Computed values

Q: What does r2SCAN meta-GGA give for the C$_{\mathrm{Si}}$–H$_{\mathrm{i}}$ pair in diamond cubic silicon (space group Fd-3m) (charge 0, C3v symmetry, atom: the defect's C, with 1 H and 3 Si as neighbours)?
A: The on-site force constant along the stiffest axis (all other atoms fixed) is 30.7 eV/Å², the on-site force constant along the intermediate principal axis (all other atoms fixed) is 16.8 eV/Å² and the minimum principal value of the onsite force-constant tensor Φ$_{ii}$ (all other atoms clamped) is 16.5 eV/Å².

Task: estimate the r²SCAN ΔSCF on r²SCAN+rVV10 geometries result for a surface Ti atom (bonded to 5 O; 0.1 Å below the surface's top heavy atom; one of 8 alike) of bare tetragonal SrTiO3(001), TiO2-ended (remark: its lab check passed, but had no case like this; the real surface's full reconstruction is left out; less sure for a transition metal in a compound).
Answer: Ti 2p3/2 core-level shift with respect to the substrate line -0.26 eV, initial-state contribution to the Ti 2p3/2 core-level shift relative to the substrate peak -0.37 eV and Ti 2p3/2 core-level shift from the substrate line (final-state part only) 0.11 eV

Task: estimate the DFT (PBEsol) result for a random distribution of Si on the Pd sublattice of Pd$_2$Si (palladium silicide) (space group P-62m) (12.2 defects per 100 lattice sites, i.e. 18% of the Pd sublattice) (remark: the lattice partly rebuilt itself on relaxing; a cell changed shape, which a film might not allow).
Answer: density of states at the Fermi level 0.31 states/(eV atom)

Task: estimate the HISS + transition-state theory with a kT/h prefactor result for a Si dangling bond (backed by two O and one Ge) near the interface of SiO2 on Ge(001) (1.1 Å into the amorphous SiO2 from interface 2, total charge 0, reaction: Si-H → bare Si + H in a nearby bond) (remark: one path at one site in one model; a route with other bond changes is lower; the same calculation in HSE06 missed its lab check).
Answer: log10 of the zero-point-energy-corrected forward reaction frequency in Hz (s⁻¹) at 125 °C -34.3, log10 of the zero-point-energy-corrected forward reaction frequency in Hz (s⁻¹) at 400 °C -14.8, log10 of the backward rate constant in s⁻¹, including ZPE correction, at 125 °C -0.1 and log10 of the backward rate constant in s⁻¹, including ZPE correction, at 400 °C 5.5

Q: What does HSE06 hybrid DFT give for F on O's site in amorphous Ga2O3 (mean over 8 sites with 3 Ga around the defect's anion, Fermi level at the conduction band minimum, against ½F2 and ½O2) (remark: a learned potential made the glass; not checked against measurements)?
A: The formation energy of the defect in the +1 charge state is 0.73 eV.

Task: estimate the r²SCAN molecular dynamics result for a recoiling Ge atom in Ge (space group Fd-3m) (bonded to 4 Ge, 144-atom cell at 0 K, kicked about 3° off [111], 3° from pointing at a bonded neighbour, on a line that passes 0.1 Å from the Ge atom 2.5 Å ahead) (remark: not checked against measurements; from the kinematics of one head-on collision with a free atom).
Answer: kinematic threshold energy E$_{th}$ of incident H ions for any lasting lattice damage 211 eV, kinematic threshold energy E$_{th}$ of incident He ions for any lasting lattice damage 57.6 eV, kinematic threshold energy E$_{th}$ of incident B ions for any lasting lattice damage 25.3 eV, kinematic threshold energy E$_{th}$ of incident F ions for any lasting lattice damage 17.3 eV, kinematic threshold energy E$_{th}$ of incident Ar ions for any lasting lattice damage 12.4 eV and kinematic threshold energy E$_{th}$ of incident As ions for any lasting lattice damage 11.4 eV

Q: What does HSE06 ΔSCF give for the mean line of the regular Hf atoms inside the orthorhombic Hf0.5Zr0.5O2 in a stack of orthorhombic Hf$_{0.5}$Zr$_{0.5}$O$_2$(100) film on an amorphous Al$_2$O$_3$ substrate (remark: one small model of the interface; the alloy is an ordered stand-in)?
A: The difference of the Hf 4f binding energy from that of gaseous HfF4 (the solid's counted from the valence band maximum of orthorhombic Hf0.5Zr0.5O2, and the gas's from the vacuum level) is -11.64 eV.

Q: What does DFT (PBEsol) give for intermetallic YAu$_3$ (space group Pmmn) (r2SCAN-optimized geometry with lattice parameters a < c < b)?
A: The v$_F$ (Fermi-surface average) is 7.41 ×10⁵ m/s.